An O atom (bonded to 1 Ga and 3 Zn; 3.39 Å from the defect) at interstitial H (charge -1; as H on metal; nearest metals Zn at 1.7 Å, In at 1.9 Å, Zn at 2.7 Å, In at 2.9 Å and Ga at 3.3 Å) in amorphous InGaZnO4 was studied in LAK on r²SCAN geometries (remark: such values missed their lab check; a learned potential made the glass; usually not the lowest form at this charge; includes a lasting rearrangement of the glass), where its ¹⁷O NMR quadrupolar coupling parameter C_Q equals -2.50 MHz.